DFT results

## T-phase (P4mm) PbTiO3 (001) layer between two grounded Pt (001) contacts, 25 cation planes thick, ending in TiO2, fcc Pt strained to fit the film, abrupt single-domain model, planes counted from the interface that the polarization points away from
r2SCAN+rVV10 results
remark: not checked against measurements
Fermi-level density of states of cation layer 7: 1.7e-06 per eV per cation
Fermi-level density of states of cation layer 8: 8.1e-08 per eV per cation
Fermi-level density of states of cation layer 9: 9.5e-08 per eV per cation
Fermi-level density of states of cation layer 10: 4.5e-09 per eV per cation
Fermi-level density of states of cation layer 11: 1.1e-08 per eV per cation
Fermi-level density of states of cation layer 12: 4.5e-10 per eV per cation